Q: What does HSE06+D3(BJ) give for substitutional Sb on the Se site (Sb_Se) (site 3 of 7) in ordered TaWS₀.₅Se₃.₅ (No. 156) (1/21 substitution)?
A: The average DOS within approximately ±0.4 eV of the Fermi level is 0.413 states/eV per atom.

Task: estimate the r2SCAN meta-GGA result for substitutional Ni on the Zn site (Ni_Zn) in Zr₄ZnN₃ (No. 194) (1/6 substitution).
Answer: average DOS within approximately ±0.4 eV of the Fermi level 0.410 states/eV per atom